Compound & Symmetry & Method & Atomic volume [A^3/atom] \\
\hline
RhZnTlSe$_3$ & R3m, #160 & r2SCAN & 22.9 \\